Computed values

1. ordered Ba₂AsBr₀.₅I₀.₅ (R-3m): SevenNet-0 (machine-learned potential) ΔHf -1.62 eV/atom
2. ordered RuAl₀.₇₅In₂.₂₅ (P1): PBEsol ΔHf -0.20 eV/atom
3. YNbO4 (Cmc21): MACE-MPA-0 (machine-learned potential) ΔHf -3.17 eV/atom
4. ZrCuAg2 (I4/mmm): PBEsol ΔHf 0.01 eV/atom
5. SrLa₂F₈ (C2/m): WC (remark: doubtful: it includes the strain energy of another functional's geometry) ΔHf -4.02 eV/atom
6. MgCuInTeS₂ (Cm): r²SCAN ΔHf -0.82 eV/atom
7. Cd₆HgS₆Se (R3m): r2SCAN+rVV10 ΔHf -0.74 eV/atom
8. Ta2P3 (P-6m2): r2SCAN+SOC ΔHf -0.72 eV/atom